| Formula | Symmetry | System | Functional | Result |
|---|---|---|---|---|
| cubic RbSrLaWO6 | F-43m, #216 | - | DFT-PBE | lattice parameter a 8.633 angstrom; ρ_calc 6.110 g cm⁻³; average nearest-neighbour interatomic distance 2.206 angstrom |
| trigonal ordered WS0.25Se1.75 | P3m1, #156 | uniaxial strain ∥ [11-20]: -1% | PBE+D3(BJ) | V/N 19 Å³/atom |
| trigonal PbSiGe2 | P3m1, #156 | uniaxial strain ∥ [1-100]: -1.6% | DFT-PBEsol | strain energy Es 1.839 meV/atom; uniaxial stress (tension positive) -1.311 GPa |
| tetragonal Ba2FeNbO6 | P4/mmm, #123 | +1% isotropic strain within the (001) plane | DFT-PBEsol | lattice parameter a 4.034 angstrom; unit-cell parameter c 8.175 angstrom; ρ_calc 6.484 g cm⁻³; average nearest-neighbour interatomic distance 2.146 angstrom; shortest Nb–neighbor distance in the first coordination shell 1.954 angstrom; maximum first-shell Nb–neighbour separation r_max 2.017 angstrom |